{"compound": "barium cadmium tantalate", "space_group": "P-3m1, trigonal", "method": "r2SCAN meta-GGA", "proportion of the equilibrium crystal habit covered by {0001} faces [%]": 0.0}
{"compound": "Al1 N2 Y3", "space_group": "P6_3/mmc, hexagonal", "method": "r2SCAN meta-GGA", "proportion of the equilibrium crystal habit covered by {0001} faces [%]": 4}
{"compound": "HfSe", "space_group": "P-6m2", "method": "r2SCAN meta-GGA", "proportion of the equilibrium crystal habit covered by {0001} faces [%]": 2.4}
{"compound": "NiAs-type TiAs", "space_group": "P63/mmc", "method": "r2SCAN meta-GGA", "proportion of the equilibrium crystal habit covered by {0001} faces [%]": 0.0}
{"compound": "Ag2 Pt3 Sr1", "space_group": "P6/mmm, hexagonal", "method": "r2SCAN meta-GGA", "proportion of the equilibrium crystal habit covered by {0001} faces [%]": 7.8}
{"compound": "aluminum diboride", "space_group": "P6/mmm, hexagonal", "method": "r2SCAN meta-GGA", "proportion of the equilibrium crystal habit covered by {0001} faces [%]": 23}
{"compound": "Pt1 Sr3", "space_group": "P6_322, hexagonal", "method": "r2SCAN meta-GGA", "proportion of the equilibrium crystal habit covered by {0001} faces [%]": 2.9}
{"compound": "beta-Nb2C", "space_group": "P-31m", "method": "r2SCAN meta-GGA", "proportion of the equilibrium crystal habit covered by {0001} faces [%]": 3.4}